DFT results

- delafossite copper aluminum oxide (space group R3̄m), temperature: 300: Boltzmann equation in r2SCAN+U r2SCAN+U BTE mode-averaged phonon linewidth normalized by frequency at 300 K 1.69 %, relative contribution of phonon coherences to the lattice thermal conductivity at 300 K (BTE, r2SCAN+U) 0.28 %